Compound	Symmetry	Case	Method	Superconducting temperature by isotropic Eliashberg theory in r2SCAN, with any correction for spin-orbit coupling [K]
Cu7Ag	Pmmm	-	isotropic Eliashberg theory in r²SCAN	0.0
TbPdCu4	F-43m	-	isotropic Eliashberg theory in r²SCAN	0.1
NbZn2Ga	P4/mmm	-	isotropic Eliashberg theory in r²SCAN	0.0
CaTi4Rh5	P4/mmm	-	isotropic Eliashberg theory in r²SCAN	9.3
Zr4BN3	Pm-3m	-	isotropic Eliashberg theory in r²SCAN	4.9
Sc4AsSe3	I4/mmm	-	isotropic Eliashberg theory in r²SCAN	0.2
Dy4AsS3	Pm-3m	-	isotropic Eliashberg theory in r²SCAN	1.0
LaPdSi2	Cmcm	-	isotropic Eliashberg theory in r²SCAN	0.6
Sc2Ni2Cd3	Cmmm	-	isotropic Eliashberg theory in r²SCAN	0.0
In2S	R-3m	-	isotropic Eliashberg theory in r²SCAN	5.3
Sc4GaS3	I4/mmm	-	isotropic Eliashberg theory in r²SCAN	0.0
CaYCu3	Cmcm	-	isotropic Eliashberg theory in r²SCAN	0.8
Sm2MgCu2	P4/mbm	-	isotropic Eliashberg theory in r²SCAN	1.6
Y2Zr2N3	C2/m	-	isotropic Eliashberg theory in r²SCAN	0.4
MgZr4N5	I4/m	-	isotropic Eliashberg theory in r²SCAN	2.4
Y3Pd2	R-3	-	isotropic Eliashberg theory in r²SCAN	2.2
KPd2In3	Cmcm	-	isotropic Eliashberg theory in r²SCAN	0.2
Sc2ZnS	Cmcm	-	isotropic Eliashberg theory in r²SCAN	0.8
LaZn5	P6/mmm	-	isotropic Eliashberg theory in r²SCAN	1.3
Zr3N2	R-3c	-	isotropic Eliashberg theory in r²SCAN	0.3
L21 Cu2TiAl	-	-	isotropic Eliashberg theory in r²SCAN	0.0
Ti2CN	R-3m	-	isotropic Eliashberg theory in r²SCAN	2.0
ScZrN2	R-3m	spin-orbit: if heavy	isotropic Eliashberg theory in r²SCAN	4.3
NaBaNb2O6	P4/mmm	-	isotropic Eliashberg theory in r²SCAN	0.0